When K4Na3LiS2Se2 [Fmm2, no. 42] is calculated with DFT-r2SCAN, the formation energy per atom is -1.32 eV per atom.
When La3In2 [I4/mmm, no. 139] is calculated with AM05, the formation energy per atom is -0.39 eV per atom.
We ran r2SCAN+rVV10 on Pd2Sn2SeS5 [Cm, no. 8] and found that its formation energy per atom is -0.47 eV per atom.
We ran DFT-PBEsol on RuAsP [Pmn21, no. 31] and found that its formation energy per atom is -0.56 eV per atom.